With DFT (r2SCAN), we obtain for neutral V_Pt (next to 4 Cu and 8 Pt) in L13 Pt3Cu (cell size N_atoms = 32) a N(E) within ~0.4 eV of EF of 0.916 states/eV per atom.

Calculations on Pb_Sn (8-fold site) in Zr5Sn4 (P63/mcm, #193) (12.5% Pb doping) with DFT (LDA) yield a N(E) within ~0.4 eV of EF of 0.573 states/eV per atom.

Calculations on Y2Cu4GaAl3 (P-4m2) with DFT (LDA) yield a N(E) within ~0.4 eV of EF of 0.492 states/eV per atom.

With r2SCAN+D3(BJ), we obtain for a neutral C vacancy (site 1 of 3) in Ti3Nb2Al2C3 (R3m) (40-atom cell) a N(E) within ~0.4 eV of EF of 0.381 states/eV per atom.

Calculations on Te3As4 (R-3m, #166) with r2SCAN+D3(BJ) (remark: doubtful) yield a N(E) within ~0.4 eV of EF of 0.214 states/eV per atom.

Calculations on Mg2PdGa8 (Cmmm, #65) with BEEF-vdW yield a N(E) within ~0.4 eV of EF of 0.362 states/eV per atom.

Calculations on Fe_Mn in MnAl6 (Cmcm, #63) (site fraction 1/4) with hybrid DFT (HSE06) yield a N(E) within ~0.4 eV of EF of 0.208 states/eV per atom.

With WC, we obtain for RuFeSi (Cmcm) a N(E) within ~0.4 eV of EF of 0.851 states/eV per atom, a spin polarisation near the Fermi level of -23.86 % and a highest spin magnetic moment among all atomic sites of 2.024 μ_B.

With r2SCAN+SOC, we obtain for CaIrSn3 (I4mm, #107) a N(E) within ~0.4 eV of EF of 0.402 states/eV per atom.

With DFT (r2SCAN), we obtain for Ta2AgCuAl2 (Pm, #6) (remark: doubtful: the average over energy may be far from the value at the Fermi level itself, and can even change the other way) a N(E) within ~0.4 eV of EF of 0.571 states/eV per atom.

Calculations on Sr3Nb4O12 (Im-3, #204) with DFT (LDA) yield a N(E) within ~0.4 eV of EF of 0.169 states/eV per atom.

With r2SCAN+SOC, we obtain for neutral V_Nb in NbSiSe (P4/nmm, #129) (cell size N_atoms = 48) a N(E) within ~0.4 eV of EF of 0.353 states/eV per atom.

With hybrid DFT (HSE06), we obtain for neutral V_Ge in Zr4Co7Ge6 (Im-3m, #229) (cell size N_atoms = 34) a N(E) within ~0.4 eV of EF of 0.339 states/eV per atom.

Calculations on Hg_Au in Y6AuAg5 (P2/m, #10) (site fraction 1/4) with hybrid DFT (HSE06) yield a N(E) within ~0.4 eV of EF of 0.539 states/eV per atom.

Calculations on Cu_Pt in PtPd6Au (P4/mmm, #123) (site fraction 1/4) with r2SCAN+rVV10 yield a N(E) within ~0.4 eV of EF of 1.398 states/eV per atom.

With vdW-DF-cx, we obtain for Sc2MnPt9 (P4/mmm, #123) a N(E) within ~0.4 eV of EF of 0.703 states/eV per atom, a spin polarisation near the Fermi level of 16.38 % and a highest spin magnetic moment among all atomic sites of 3.796 μ_B.